Calculated properties

[r²SCAN+rVV10 shifted to the HSE06 gap] C₁₀H₁₆Cl₂N₄O₃ in P1̄: theoretical onset–gap separation (E_onset − E_gap) = 0.01 eV, direct absorption onset at α = 10 μm⁻¹ = 3.49 eV, α at 589 nm (direct transitions only) = 0.00 per μm, theoretical maximum power conversion efficiency of a 0.5 μm thick solar cell from direct absorption = 1.3 %
[r²SCAN shifted to the HSE06 gap] PbCuScSe₂S in Cmcm: theoretical onset–gap separation (E_onset − E_gap) = 0.24 eV, direct absorption onset at α = 10 μm⁻¹ = 2.76 eV, α at 589 nm (direct transitions only) = 0.00 per μm, theoretical maximum power conversion efficiency of a 0.5 μm thick solar cell from direct absorption = 14.7 %